* *CH2CHCCH2O + *O → *CHCHCCH2O + *OH on Ru(10-15): harmonic transition-state theory on RPBE//rev-vdW-DF2 log10 of the forward rate constant in site⁻¹ s⁻¹ at 200 °C and unit coverages -3.5, log10 of the forward rate constant in site⁻¹ s⁻¹ at 300 °C and unit coverages -0.6, log10 of the forward rate constant in site⁻¹ s⁻¹ at 400 °C and unit coverages 1.4, log10(k_rev/s⁻¹) at 300 °C, per site at unit coverages -0.5
* gaseous OsMe3⁺, triplet, cation of: trimethylosmium: ωB97M-V//ωB97X-D3(BJ) (remark: the singlet is spin-contaminated, so the true gap is probably about twice this) singlet–triplet electronic energy gap (E_S − E_T) 0.33 eV